trigonal TlMgGaCl₆ (P312, No. 149), lattice fixed to that of TlMgInCl₆ by HSE -> calculated band gap Eg 4.6 eV
trigonal CsInRuH₆ (P312, No. 149) by PBEsol+DMFT -> calculated band gap Eg 2.3 eV